DFT results

Cu(100) with a terrace Cl coverage of 1.0 nm⁻², etch step *CuCl + *Cl → CuCl2(g) (the Cu is an adatom, and takes Cl from the terrace), 1.01 nm² cell by r2SCAN+rVV10 → TS Bader partial charge on the reacting Cl atom -0.57 e
SiClCH2CHCH2/RhSi(011) (MnP-type, Si-terminated, axes b < a < c) by rev-vdW-DF2 → nearest-neighbour C_ads–Rh_surf distance 2.19 Å, nearest-neighbour C_ads–Si_surf distance 1.93 Å, nearest-neighbour Si_ads–Rh_surf distance 2.33 Å, maximum C-C bond length within the adsorbate 1.53 Å, d(C–Si) in the adsorbate 1.90 Å, d(Si–Cl) in the adsorbate 2.12 Å
amorphous Ga2O3, O atom (bonded to 3 Ga; 2.65 Å from the defect) at an O vacancy holding two H (charge +2; as one H on metal and a hydroxyl; the missing O was bonded to 4 Ga; nearest metals Ga at 1.8 Å, Ga at 2.1 Å, Ga at 2.2 Å, Ga at 2.4 Å and Ga at 3.3 Å) by LAK on r2SCAN geometries (remark: such values missed their lab check; a learned potential made the glass) → ¹⁷O NMR quadrupolar coupling parameter C_Q 5.06 MHz
amorphous 4:2:3 indium-gallium-zinc oxide, Zn atom (bonded to 4 O at 1.93 to 2.00 Å) (the lower in coupling of 2 such), defect-free, quenched sample 3 by HSE06 on r2SCAN geometries (remark: such values missed their lab check; a learned potential made the glass) → C_Q (e²qQ/h) of ⁶⁷Zn -11.5 MHz
initially bare Ir(111), after adsorbing 15.7 N per nm², reaction N(g) → N(surface), 0.76 nm² cell by r2SCAN+rVV10 (remark: this method missed its lab check; a rebuilt layer, which a real surface needn't reach) → mean energy of reaction for building up this coverage from zero -4.14 eV
the aqueous cleavage of the P-O bond of PO(OH)2-OSi(OH)3 (a cluster model of phosphosilicate glass) by acid hydrolysis with H3O⁺, 3 further explicit waters, etchant at 1 mol/L, associative path by r2SCAN-D4/SMD//B3LYP-D4 (remark: this method missed its lab check; in ωB97M-V/SMD it lies below a neighboring minimum, so is no barrier from that side; probably too high, as the hydronium must stay beside the bond) → Gibbs free energy of the first transition state (P-O bond formation and H transfer) relative to the separated reactants at 25 °C 98.7 kJ mol⁻¹
the gas-phase dissociation AlH(CF3) → AlH + CF3 by PBE0-D3(BJ)//ωB97X-D3(BJ) (remark: not checked against measurements) → 0 K bond dissociation energy 1.89 eV
clean ruthenium (0001) surface, RuO4 adsorbed on a full inhibitor layer of 1,3-dimethylimidazol-2-ylidene (bound by IMe → C5H7N2* + ½ H2; 3.8 per nm²), 1.57 nm² cell by transition-state theory on optB88-vdW//r2SCAN+rVV10 (remark: not checked against measurements; the adsorbed precursor is ionized, so this holds only at about one per cell; with estimated vibrations) → activation energy of non-dissociative desorption at 250 °C (Arrhenius) 1.98 eV, log10 of the first-order rate constant for molecular desorption in s⁻¹ at 150 °C -8.2, log10 of the first-order rate constant for molecular desorption in s⁻¹ at 250 °C -3.7, log10 of the first-order rate constant for molecular desorption in s⁻¹ at 350 °C -0.7